Computed values

* methylated amorphous SiO2 (a model of SiOCH), with 2.8 Si-CH3 and 1.4 OH per nm², carrying the product of O-H* + Mo(cht)(CO)3 → O-Mo(CO)3(cht·H)*, H2 adsorbed, A = 1.45 nm² per cell: transition-state theory on optB88-vdW//r2SCAN+rVV10 (remark: not checked against measurements; one patch of a glass that a learned potential made; the precursor's own reaction is doubtful; the slab may have a lower form) log10 of the rate constant of molecular desorption in s⁻¹ (150 °C) 12.7, log10 of the rate constant of molecular desorption in s⁻¹ (250 °C) 12.8, log10 of the rate constant of molecular desorption in s⁻¹ (350 °C) 12.8, log10 of the rate constant of molecular desorption in s⁻¹ (450 °C) 12.8
* amorphous HfO2 film surface with an areal OH density of 6.7/nm², tetrakis(dimethylamido)hafnium adsorbed on a full inhibitor layer of (dimethylamino)dimethyl(3,3,3-trifluoropropyl)silane (bound by SiMe2(C2H4CF3)(NMe2) + H* → SiC5H10F3* + C2H7N; 1.7 per nm²), A = 1.19 nm² per cell: transition-state theory on rev-vdW-DF2//r2SCAN+rVV10 (remark: not checked against measurements; one patch of a glass that a learned potential made; with estimated vibrations) log10 of the rate constant of molecular desorption in s⁻¹ (150 °C) 12.6
* bare TiN(100), H2 adsorbed on a full inhibitor layer of 1,2,4-triazole (bound by triazole → C2H2N3* + ½ H2; 5.6 per nm²), 1.78 nm² cell: transition-state theory on rev-vdW-DF2//r2SCAN+rVV10 (remark: r2SCAN+rVV10 missed its lab check on layers' densities and losses) log10 of the rate constant of molecular desorption in s⁻¹ (350 °C) 13.0, log10 of the rate constant of molecular desorption in s⁻¹ (450 °C) 12.9
* 0.50 ML O/W(110) in the (2×1) phase (3-fold hollow sites), tetrakis(dimethylamido)hafnium adsorbed on a full inhibitor layer of butanethiol (bound by BuSH → C4H9S* + ½ H2; 5.3 per nm²), less one molecule per cell,, A = 1.70 nm² per cell: transition-state theory on optB88-vdW//r2SCAN+rVV10 (remark: not checked against measurements; the reference layer relaxed to a lower form; with estimated vibrations) log10 of the rate constant of molecular desorption in s⁻¹ (150 °C) 10.4, log10 of the rate constant of molecular desorption in s⁻¹ (250 °C) 12.1
* bare Cu(111) surface, dicarbonyl(cyclopentadienyl)(ethyl)ruthenium adsorbed on a full inhibitor layer of butanethiol (bound by BuSH → C4H9S* + ½ H2; 6.1 per nm²), A = 1.48 nm² per cell: transition-state theory on optB88-vdW//r2SCAN+rVV10 (remark: not checked against measurements; with estimated vibrations) log10 of the rate constant of molecular desorption in s⁻¹ (150 °C) 12.8
* (0001) face of ruthenium with atomic oxygen adsorbed in one of every four hcp hollows (2×2 periodicity), MoO2Cl2 adsorbed on a full inhibitor layer of butanethiol (bound by BuSH → C4H9S* + ½ H2; 5.7 per nm²), A = 1.76 nm² per cell: transition-state theory on rev-vdW-DF2//r2SCAN+rVV10 (remark: not checked against measurements; with estimated vibrations) log10 of the rate constant of molecular desorption in s⁻¹ (250 °C) 13.0
* bare Mo(110) surface, Mo(CO)6 adsorbed on a full inhibitor layer of iodoethane (bound by EtI → C2H5* + I*; 2.6 per nm²), A = 1.54 nm² per cell: transition-state theory on r2SCAN+rVV10 (remark: not checked against measurements; it binds more strongly between the inhibitors; the inhibitors move aside, over an unknown barrier; with estimated vibrations) log10 of the rate constant of molecular desorption in s⁻¹ (150 °C) 12.6